First-principles data

1. cobalt aluminum selenide CoAl2Se4 [P-42_1m, tetragonal]: r2SCAN+rVV10 max. atomic moment 2.28 Bohr magnetons, saturation magnetization 0.00 T, energy of the lowest non-ferromagnetic order relative to the ferromagnetic state -109 meV per magnetic atom
2. ordered In0.5Ga0.5VO3 [C2/m, monoclinic]: r2SCAN+U max. atomic moment 1.52 Bohr magnetons, energy of the lowest non-ferromagnetic order relative to the ferromagnetic state -24 meV per magnetic atom
3. RuSiO6 [P-1, triclinic]: r2SCAN+rVV10 (remark: the magnetic order is undecided) max. atomic moment 1.01 Bohr magnetons, saturation magnetization 0.20 T, energy of the lowest non-ferromagnetic order relative to the ferromagnetic state 0.0 meV per magnetic atom
4. FeGaRh2O6 [R3]: r2SCAN+U (remark: the magnetic order is undecided) max. atomic moment 3.93 Bohr magnetons, saturation magnetization 0.57 T, energy of the lowest non-ferromagnetic order relative to the ferromagnetic state 0.0 meV per magnetic atom